Computed values

1. S at the Cu Σ3 (111)[1-10] symmetric tilt GB (fcc), 0.66 nm² per solute atom: r²SCAN (remark: this method missed its lab check) segregation energy from a substitutional site in bulk Cu (negative if bound) (most stable site) -0.01 eV